First-principles data

dried amorphous SiO2, with strained, exposed Si and 1.4 free OH per nm², C atom (bonded to 3 H and N; C-N 1.50 Å) of intact adsorbed Hf(NEtMe)4, coverage 0.69 per nm² by r2SCAN on r2SCAN+rVV10 geometries (remark: one small patch, and a learned potential made the glass; the surface is metastable, as it has a lower form; at best metastable, as a reacted form is lower) -> ground-state partial charge on C from Bader analysis 0.21 e, QTAIM charge of C in the presence of the core hole, including the hole's charge -0.83 e, Bader electron gain ΔN of the adsorbate in response to core ionization (overestimates the transferred charge) 0.11